Crystal  Symmetry  Case  Theory  Total energy per atom referenced to zero strain [meV atom⁻¹]  avg. in-plane stress (+ = tension) [GPa]
InGaAl8As10  #8  biaxial ε_∥ = -1%, (100) plane  PET-OMat-S (machine-learned potential)  2.037  -1.371
GeSc2Se2Te2  #119  biaxial ε_∥ = +1.5%, (001) plane  DFT-PBEsol  5.375  2.222